Within r2SCAN+rVV10, monoclinic La2Si2O7(011)/cubic Si(110) is found to have an interface separation energy of 0.98 J/m^2, a minimum interfacial distance of 1.71 Å and an interfacial dipole shift of -3.02 eV.
Within r2SCAN, the PtGa2/4H-SiC(0001) interface is found to have an interfacial energy σ of 1.68 J/m^2.